Within DFT (r2SCAN), C on Al's site at the threading mixed (a+c) dislocation in hexagonal AlN in #186 (b = (1/3)⟨11-23⟩, u = [0001], gliding on (1-100), lowest-energy core of those found, linear defect density 1/(10.0 Å)) (remark: this method missed its lab check in Si; may not be converged with the cell's size) is found to have a dislocation binding energy of the defect with charge +1, positive if attractive of 4.46 eV, a dislocation binding energy of the defect with charge 0, positive if attractive of 4.67 eV and a dislocation binding energy of the defect with charge -1, positive if attractive of 5.25 eV.
Interstitial H at the Ga core of the Frank partial of vacancy type in GaAs in F-43m (Burgers vector 1/3⟨111⟩, line along ⟨110⟩, fault plane (111), lowest core structure found, one defect per 16.0 Å of line) was studied in HSE06 on r2SCAN geometries (remark: the same calculation in r2SCAN missed its lab check in Si; includes the potential of a charged line, which depends on the cell), where its dislocation binding energy of the defect with charge +1, positive if attractive equals 1.32 eV and its dislocation binding energy of the defect with charge -1, positive if attractive equals 1.58 eV.